DFT results

Q: What does HSE03+SOC give for BaMg2Cu2 (space group I4/mmm)?
A: The calculated band gap Eg is 0.00 eV.

Q: What does LDA give for CaLa2Ga3 (space group No. 123) (under uniaxial strain of +2.4% in the [001] direction)?
A: The N(E) within ~0.2 eV of EF is 0.813 states/eV per atom.

Task: estimate the WC result for MoSiB4 (space group No. 191) (remark: doubtful: it includes the strain energy of another functional's geometry).
Answer: ΔEf 0.10 eV atom⁻¹

Q: What does r2SCAN give for NbRh3Ge2 (space group No. 123) (remark: without LO-TO splitting)?
A: The ω_max(Γ) is 216 cm-1.

Task: estimate the BEEF-vdW result for Sn2SiGe2 (space group Cm).
Answer: ΔEf 0.10 eV atom⁻¹

Q: What does MACE-MPA-0 (machine-learned potential) give for SrSn2Te3 (space group No. 12)?
A: The V/N is 34.9 Å3/atom.

Q: What does LDA give for MgHf3N4 (space group Pm-3m)?
A: The ΔEf is -2.29 eV atom⁻¹.

Q: What does PBEsol give for BaCu2B2 (space group I4/mmm)?
A: The ΔEf is 0.23 eV atom⁻¹.